Computed values

* Ba4Tl3InSb4 (space group Cm): AK13 (remark: doubtful) mean electron mass 0.63 m_e
* Al₅Sb₃Se₃ (space group Pmm2, No. 25): HLE16 mean electron mass 0.24 m_e
* PbSiS4 (space group I-4): AM05 mean electron mass 0.69 m_e
* YScAg2S4 (space group Cmm2): r2SCAN meta-GGA mean electron mass 1.08 m_e
* Ga4B3P7 (space group R3m): r2SCAN meta-GGA mean electron mass 0.31 m_e
* Ca2MgTe3 (space group P-3m1): vdW-DF3-opt2 mean electron mass 0.38 m_e
* Lu₃ScC₂Cl₄ (space group Pm, No. 6): r2SCAN+D3(BJ) (remark: doubtful) mean electron mass 0.54 m_e
* K₃Au₂Br (space group P4/mmm, No. 123): r2SCAN meta-GGA mean electron mass 0.32 m_e